DFT results

With rev-vdW-DF2, we obtain for the band of the umbrella of CH3 bonded to N (one mode per cell) at the reacting site after the step Si-H* + Hf(NEtMe)4 → Si-NEtMe* + HfH(NEtMe)3 on (2×1)-reconstructed Si(100) surface with each dimer atom capped by a single H (lateral cell size 1.2 nm²) (remark: not checked against measurements; the product may have lower forms) an integrated IR absorption intensity per cell, polarised along the surface normal of 0.6 km/mol.
Calculations on the band of the Mo-C stretch of C bonded to Mo and O (the higher in wavenumber of 2 such; one mode per cell) at the reacting site after the step Mo(CO)6 → Mo(CO)5* + CO on β-Si3N4(0001) surface terminated with 6.0 NH2 and 6.0 NH per nm² (lateral cell size 1.5 nm²) with r2SCAN+rVV10 (remark: not checked against measurements; the product may have lower forms) yield an integrated IR absorption intensity per cell, polarised along the surface normal of 0.3 km/mol.
Calculations on the band of the umbrella of CH3 bonded to Si (mixed with the rock of CH3 bonded to N; 2 modes per cell) at the reacting site after the step O-H* + SiMe2(NMe2)2 → O-SiMe2(NMe2)* + HNMe2 on hydroxylated (101) face of α-cristobalite SiO2 with 4.9 OH nm⁻² present as single silanols (lateral cell size 1.6 nm²) with rev-vdW-DF2 (remark: not checked against measurements; the product may have lower forms) yield an integrated IR absorption intensity per cell, polarised along the surface normal of 15 km/mol.